First-principles data

We ran ωB97M-V with measured sublimation enthalpies and rev-vdW-DF2's formation energy of the solid on the reaction Ir(acac)3(g) + AlI3(g) + 21/2 H2(g) → IrAl(s) + 15/2 C2H4(g) + 3/2 I2(g) + 6 H2O(g) (acac: acetylacetonate) (remark: this method missed its lab check) and found that its reaction enthalpy at 298 K is 1.35 eV.

When the reaction Pt(CH3)3Cp(g) + SiH2I2(g) → PtSi(s) + CpH(g) + 3/2 C2H4(g) + H2(g) + 2 HI(g) is calculated with CCSD(T) with measured sublimation enthalpies and rev-vdW-DF2's formation energy of the solid, the reaction enthalpy at 298 K is -0.48 eV.

When the reaction 13/3 [Al(CH3)2Cl]2(g) + TiI4(g) → Al3Ti(s) + 13/3 Al(CH3)Cl2(g) + 4/3 AlI3(g) + 13 CH3(g) is calculated with CCSD(T) with measured sublimation enthalpies and rev-vdW-DF2's formation energy of the solid, the reaction enthalpy at 298 K is 27.07 eV.

We ran ωB97M(2) with measured sublimation enthalpies and rev-vdW-DF2's formation energy of the solid on the reaction Ni(CH2CHCH2)2(g) + SiH3CH3(g) → NiSi(s) + 7/2 C2H2(g) + 9/2 H2(g) (remark: the same calculation in ωB97M-V missed its lab check) and found that its reaction enthalpy at 298 K is 7.08 eV.

We ran ωB97M(2) with measured sublimation enthalpies on the reaction 1/2 [RhCl(CO)2]2(g) + 1/2 H2(g) → Rh(s) + 2 CO(g) + HCl(g) (remark: the same calculation in ωB97M-V missed its lab check) and found that its reaction enthalpy at 298 K is 1.09 eV.

When the reaction 3 [Al(N(CH3)2)3]2(g) + Ru(CO)4(g) → RuAl6(s) + 9 HN(CH3)2(g) + 9 CH3NCH2(g) + 4 CO(g) is calculated with ωB97M(2) with measured sublimation enthalpies and rev-vdW-DF2's formation energy of the solid (remark: the same calculation in ωB97M-V missed its lab check), the reaction enthalpy at 298 K is 20.45 eV.

We ran ωB97M(2) with measured sublimation enthalpies on the reaction Mo((CH3)3CN)2Cl2(g) + 1/5 H2O(g) → Mo(s) + 2 CH3C(CH3)NH(g) + 3/5 CH3CCH(g) + 1/5 CO(g) + 2 HCl(g) (remark: the same calculation in ωB97M-V missed its lab check) and found that its reaction enthalpy at 298 K is 3.50 eV.

When the reaction 7/2 [AlH(CH3)2]2(g) + TiF4(g) → TiAl2(s) + 4 Al(CH3)2F(g) + AlH2(CH3)(g) + 5 CH4(g) is calculated with ωB97M-V with measured sublimation enthalpies and rev-vdW-DF2's formation energy of the solid (remark: this method missed its lab check), the reaction enthalpy at 298 K is -2.04 eV.